First-principles data

r²SCAN+rVV10 gives the ligand transfer O* + SOCl2 → O-SOCl* + Cl*, which hands Cl to a top La atom (originally bonded to 6 O) on bare hexagonal La2O3(0001) (1.20 nm² cell) a r(Cl-La) at the TS, bond formed of 3.64 Å, a r(S-O) at the TS, bond formed of 1.79 Å, a sulfur-chlorine distance in the transition-state geometry, for the bond that breaks of 2.31 Å and a lower bound on the imaginary frequency of the transition state of 17 1/cm.